Simulation summary

amorphous InGaZnO4, Ga atom (bonded to 4 O; 3.10 Å from the defect) at an O vacancy holding two H (charge +2; as one H on metal and a hydroxyl; the missing O was bonded to 2 Ga and 1 Zn; nearest metals Ga at 2.0 Å, Zn at 2.1 Å, Ga at 2.5 Å, Ga at 3.1 Å and In at 3.4 Å) by LAK on r2SCAN geometries (remark: such values missed their lab check; a learned potential made the glass) -> ⁷¹Ga quadrupole coupling constant (C_Q) -16.7 MHz
amorphous Ga2O3, Ga atom (bonded to 4 O at 1.80 to 1.89 Å) (the higher in coupling of 2 such), defect-free, quenched sample 3 by r2SCAN with semicore states (remark: such values missed their lab check; a learned potential made the glass) -> ⁷¹Ga quadrupole coupling constant (C_Q) 26.6 MHz